Formula & Case & Functional & Remark & Initial-state O 1s binding-energy shift (relative to its element's mean in the defect-free film) [eV] & Initial-state O 1s binding-energy shift (relative to the same atom without the defect) [eV] \\
\hline
amorphous indium zinc oxide with an atomic In:Zn ratio of 5:1 & O atom (bonded to 3 In and 1 Zn; 3.36 Å from the defect) at an O vacancy holding one H (charge -1; as H on metal; the missing O was bonded to 3 In; nearest metals In at 1.9 Å, In at 2.0 Å, In at 3.4 Å, In at 3.5 Å and Zn at 3.5 Å) & r2SCAN & not checked against measurements; a learned potential made the glass; it may ionize in a larger cell; metals trap two of the electrons, and in HSE06 such forms are almost never as stable as charge +1; without the cell's charged background, about 0.2 eV higher per unit of positive charge; with the core hole its sign may differ & -0.15 & -0.13 \\